Simulation summary

initially bare a-InGaZnO₄ with 12.0 HCl adsorbed per nm², removal of one surface atom as InCl3(g), A = 1.16 nm² per surface cell / RPBE//r²SCAN+rVV10 (remark: not checked against measurements; a rebuilt layer, which a real surface needn't reach; an upper bound; one patch of a glass that a learned potential made) / energy of removal at the most favourable site found, using surface ligands where any are needed 0.93 eV
amorphous In-Zn mixed oxide with a molar In-to-Zn ratio of 2:1, O atom (bonded to 4 In; 3.44 Å from the defect) at an O vacancy holding one H (charge +1; as H on metal; the missing O was bonded to 3 In; nearest metals In at 1.8 Å, In at 2.1 Å, In at 3.5 Å, In at 3.6 Å and In at 3.6 Å) / DFT (r2SCAN) (remark: not checked against measurements; a learned potential made the glass; includes a lasting rearrangement of the glass; without the cell's charged background, about 0.2 eV higher per unit of positive charge; with the core hole its sign may differ) / initial-state O 1s core-level shift (CLS) from the mean O binding energy in the defect-free film 0.11 eV / O 1s binding energy shift without final-state effects, relative to the same atom in the absence of the defect -0.01 eV
elementary step C₂H₄* → 2CH₂* on the Ru(10-15) surface / optB88-vdW//rev-vdW-DF2 (remark: the same calculation in rev-vdW-DF2 missed its lab check) / activation energy from the adsorbed reactant 1.08 eV / saddle-point energy with respect to the gaseous reactant -0.62 eV
COH* → OH* + C* on Co/Si-terminated CoSi(100) / harmonic transition-state theory on optB88-vdW//rev-vdW-DF2 (remark: the same calculation in rev-vdW-DF2 missed its lab check on barriers; the surface itself rearranges) / log₁₀(k_−1/s⁻¹), reverse step, per site with θ = 1 for each reacting adsorbate, T = 300 °C 0.4
wurtzite BeO (space group P63mc), C on O's site / r²SCAN with HSE06 band edges (remark: an unsure finite-size correction; the host's gap may be too narrow) / transition level ε(+3/+4) measured from the VBM 1.66 eV / transition level ε(+3/+4) measured down from the CBM 7.91 eV
gas-phase reaction NH3 + Si(OCH3)(OSiH3)3 → CH3OH + Si(NH2)(OSiH3)3, second reactant: a molecular model of a methoxy group; surface modeled: silica / r²SCAN-D4//ωB97X-D3(BJ) (remark: not checked against measurements) / enthalpy of activation at 298 K (singlet pathway, from separated reactants) 119.7 kJ mol⁻¹
(CH₃)₃CN(ads) on TaSi₂(10-12) with Si termination / rev-vdW-DF2 / net atoms-in-molecules (AIM) charge of the adsorbate -1.30 e / ΔΦ_ads at an area of 1.53 nm² per adsorbate -0.44 eV / wavenumber of the stiffest harmonic adsorbate mode 3016 1/cm
gaseous AlCl3(NCMe)⁻, doublet, anion of: (acetonitrile)trichloroaluminium / ωB97X-D3(BJ) / zero-point energy correction 1.368 eV
cleavage of the MoF₃–NH₂ bond in gas-phase MoF₃(NH₂) / CCSD(T)//ωB97X-D3(BJ) (remark: not checked against measurements) / bond dissociation energy at 0 K 2.87 eV
substitutional defect Ag_Pt in an unsupported 1T-PtSe₂ sheet one monolayer thick / r²SCAN+rVV10+SOC (remark: such values missed their lab check) / transition level ε(0/+1) measured from the VBM -0.19 eV / transition level ε(0/+1) measured down from the CBM 1.58 eV / ε(+1/0) − E_vac -5.94 eV / transition level ε(−1/0) measured from the VBM 0.84 eV / transition level ε(−1/0) measured down from the CBM 0.55 eV / ε(0/-1) − E_vac -4.91 eV
bare InAs film surface, (110) orientation, reaction MoO2Cl2 → MoO2Cl* + Cl* (dissociative adsorption), lateral cell area of 1.57 nm² / r²SCAN+rVV10 / zero-point energy correction to the activation energy from the adsorbed state 0.00 eV / zero-point energy correction to the transition-state energy relative to the separated reactants 0.00 eV / ZPE contribution to the adsorption energy of the precursor state before reaction 0.01 eV / ZPE correction to the reaction energy, separated reactants → product 0.00 eV
adsorbed WOCl₄ on unpassivated Ge(100) with a p(2×2) buckled-dimer reconstruction, molecular adsorption, coverage 0.78 nm⁻² / r²SCAN+rVV10 (remark: this method missed its lab check; at best metastable, as a reacted form is lower in r2SCAN+rVV10) / binding energy to the surface (negative if bound) -1.54 eV
gas-phase ion-pair formation e⁻ + PhCOOH → C7H5O2⁺ (SMILES [O]C(=O)c1ccccc1) (rearranged) + H⁻ + e⁻, parent molecule: benzoic acid / ωB97M-V//ωB97X-D3(BJ) (remark: not checked against measurements) / thermochemical threshold at 0 K 11.23 eV
gaseous MoCl(CO)4, name: tetracarbonylchloromolybdenum / r²SCAN-D4//ωB97X-D3(BJ) (remark: not checked against measurements) / IP_vert 8.51 eV / EA (vertical) 3.17 eV / EA_adiab 3.59 eV / VDE (anion) 3.83 eV
elementary step SiH₃OCH(CH₂N(CH₃)₂)(CH₃)* → SiH₃* + dmap* over Ni-terminated δ-Ni₂Si(100) in the b < a < c setting, dmap: 1-dimethylamino-2-propoxide / optB88-vdW//rev-vdW-DF2 (remark: not checked against measurements) / reaction energy at infinite separation of the adsorbed species 0.12 eV
reaction Mo(C6H6)2* → Mo(cyclo[CCHCHCHCHCH])(C6H6)* + H* on Mo(110) precovered with 11.4 O per nm², lateral cell area: 1.75 nm² / harmonic transition-state theory on r²SCAN+rVV10//rev-vdW-DF2 (remark: the same calculation in rev-vdW-DF2 missed its lab check on clean surfaces' barriers; the layer has a lower arrangement that the search missed; the barrier may be too high, as the path starts above the reactants' lowest state; the layer rearranges into a higher form than its reference, and a lower one may exist) / log10 of the reactive sticking probability at 300 °C, assuming no blocking by the layer 0.0
α-quartz SiO₂ (space group P3₂21), C_O center, net magnetization 2 μB (q = 0), 1 μB (q = -1) / DD-r²SCAN / transition level ε(−1/0) measured from the VBM 7.03 eV / transition level ε(−1/0) measured down from the CBM 3.55 eV
thermal ALD of TiAl on Al-terminated γ-TiAl(110) from Ti(N(CH3)2)3Cp, then Al(CH3CH(CH2)CH3)3, doses: 10 Pa for 2 s then 100 Pa for 10 s, with 5 s purges / a mean-field microkinetic model on optB88-vdW//rev-vdW-DF2 (worse than guessing on published processes) (remark: this model missed its lab check; the model has no sink for the precursor's carbon, so any that stays limits growth; saturation is unsure, as dense layers rebuild the surface; no growth of TiAl, with solid TiC favoured; that may be false, as this functional puts deposition too far uphill) / net Al loading per cycle at T = 100 °C 0.00 atoms/nm² / net Ti loading per cycle at T = 100 °C 0.00 atoms/nm²
pristine (0001) facet of α-phase Al₂O₃, C atom (bonded to 2 H, N and C; one of 4 alike) of intact adsorbed SiH2(NEt2)2, coverage 0.73 × 10¹⁴ cm⁻² / r²SCAN ΔSCF on r²SCAN+rVV10 geometries (remark: not checked against measurements; partly dissociated, with a bond stretched by over 18%) / core-level C 1s binding-energy shift (relative to C bonded to 2 H, N and C in gaseous SiH2(NEt2)2) -0.59 eV / initial-state part of the C 1s shift (relative to C bonded to 2 H, N and C in gaseous SiH2(NEt2)2) 0.33 eV / final-state (screening) part of the C 1s shift (relative to C bonded to 2 H, N and C in gaseous SiH2(NEt2)2) -0.92 eV
ionizing electron–RhO(OH) collision producing RhO + OH⁺ + 2e in the gas phase / r²SCAN-D4//ωB97X-D3(BJ) (remark: not checked against measurements) / thermochemical threshold at 0 K 16.28 eV
Zr impurity replacing Hf at the 180° DW on (010) in the polar o-phase (Pca2_1) of HfO₂, tetragonal motif maintained across the boundary, polar layers not offset, defect with charge 0 at (0, 0, 0) in the paraelectric parent cell, 53 Å² of boundary per defect / LDA on r²SCAN+rVV10 geometries (remark: not checked against measurements) / E_b to the domain wall (positive if attractive) 0.027 eV / unsigned energy difference of the defect between the two domains 0.002 eV
Cu₂O(100) with 5.6 bridging OH per 100 Å² (model for the native oxide on copper), reaction O-H* + Ru(EtCp)(dmpd) → O-Ru(EtCp)* + Hdmpd (Ru(EtCp)(dmpd) = (2,4-dimethylpentadienyl)(ethylcyclopentadienyl)ruthenium), 1.43 nm² supercell, gas pressure 10 Pa / transition-state theory on HSE06-D3(BJ)//r²SCAN+rVV10 (remark: r2SCAN+rVV10 missed its lab check on sticking probabilities; crowded by its periodic images; the saddle may be that of another motion) / activation energy of the reaction from the adsorbed state, from the local Arrhenius slope at 250 °C 1.41 eV / log10(k/s⁻¹) from the adsorbed state at 250 °C -1.4
rutile TiO₂ (space group P4₂/mnm), v_Ti center, charge 0, spin 1, about C1 symmetry, nucleus: Ti with 6 O at 1.80 to 2.06 Å, 4.04 Å from the atom with the most spin / hybrid DFT (HSE06) (remark: the state is in doubt; the sign means little, as η is near 1) / ⁴⁷Ti quadrupolar coupling constant -23.4 MHz / quadrupolar asymmetry parameter η_Q 0.93
surface reaction H₂(ad) → 2 H(ad) on Ir(111) with coadsorbed acetylacetonate (acac) at 3.1 nm⁻², 1.61 nm² cell, acac: acetylacetonate / optB88-vdW//rev-vdW-DF2 (remark: the same calculation in rev-vdW-DF2 missed its lab check on clean surfaces' barriers; the layer has a lower arrangement that the search missed; the search may have missed a lower arrangement of the layer; no saddle, as the path falls straight to the products) / E_max of the proposed path vs. gas-phase reactant -0.04 eV